First-principles data

When RuCrP (Pnma) (+2.4% biaxial strain in the (001) plane) is calculated with HSE06, the magnetic moment per atom is 0.0 Bohr magnetons per atom. We ran WC on CmPt2 (Fd-3m) (at 12 GPa) and found that its magnetic moment per atom is 2.3 Bohr magnetons per atom.